hexagonal Sc2AlN (No. 194); r²SCAN; mean Bader charge (Sc) 1.59 e; mean Bader charge (Al) -1.19 e; mean Bader charge (N) -1.98 e
monoclinic Sc2Ti2C3 (No. 12); r²SCAN; plasma frequency 2.54 eV; rms Fermi velocity 2.68 ×10⁵ m/s; resistivity times mean free path 22.7 ×10⁻¹⁶ Ω m²; lowest plasma frequency 1.88 eV; highest plasma frequency 2.83 eV; resistivity times mean free path along best axis 16.5 ×10⁻¹⁶ Ω m²
monoclinic Zr4Pd3Pt (No. 6); r²SCAN; colour CIELAB (L*) 77; colour CIELAB (a*) -1; colour CIELAB (b*) 8; colour CIELAB (C*) 8
tetragonal CsRb2AsS4 (No. 121); r²SCAN+rVV10; nearest neighbours (As–S) 2.17 Å; nearest neighbours (Rb–S) 3.20 Å; nearest neighbours (Cs–S) 3.58 Å
orthorhombic YCoGa3 (No. 62); r²SCAN; magnetic moment 0.00 μB/atom
monoclinic Ba5Pt5Zn2 (No. 12); r²SCAN; reflectance (450 nm) 42 %; reflectance (550 nm) 43 %; reflectance (633 nm) 43 %; reflectance (650 nm) 43 %
Hf6Co16Si7 (Fm-3m); r²SCAN; volume 12.4 Å³/atom
tetragonal Al2SbAs (No. 122); r²SCAN+rVV10; calculated least direct gap 1.51 eV; calculated band gap with spin-orbit coupling 1.38 eV
monoclinic FrTa(AsO4)2 (No. 12); HSE06; calculated least direct gap 4.90 eV; calculated band gap with spin-orbit coupling 4.83 eV; calculated least direct gap with spin-orbit coupling 4.83 eV
rhombohedral Sc2Mg2Ag3 (No. 166); r²SCAN; colour CIELAB (L*) 77; colour CIELAB (a*) 4; colour CIELAB (b*) 6; colour CIELAB (C*) 7
tetragonal Zr6IrAu (No. 139); r²SCAN; nearest neighbours (Zr–Au) 2.89 Å; nearest neighbours (Zr–Ir) 2.89 Å; nearest neighbours (Zr–Zr) 3.12 Å
orthorhombic Na3IrH6 (No. 62); r²SCAN; electron mass (along b) 0.44 m_e; electron mass (along a) 0.62 m_e; electron mass (along c) 1.3 m_e
monoclinic Ca4NBr5 (No. 12); r²SCAN+rVV10; hole mass (along b) 2.3 m_e; hole mass (along c) 5.8 m_e
tetragonal InSn2Sb3 (No. 139); r²SCAN+rVV10; absorption of a small sphere in water (400 to 700 nm) 6.9 μm²/μm³; absorption of a small sphere in water (700 to 1350 nm) 2.0 μm²/μm³
triclinic AuIn3O6 (No. 2); r²SCAN; bulk over shear modulus 2.76; longitudinal sound speed 5.44 km/s; transverse sound speed 2.69 km/s; mean sound speed 3.02 km/s; Debye temperature 389 K; minimum lattice thermal conductivity 1.1 W/(m K)
monoclinic La4RhIr2 (No. 12); r²SCAN; states at the Fermi level per eV per atom of its element (La 5d) 0.62; states at the Fermi level per eV per atom of its element (La 4f) 0.056; states at the Fermi level per eV per atom of its element (Rh 4d) 0.17; states at the Fermi level per eV per atom of its element (Ir 5d) 0.12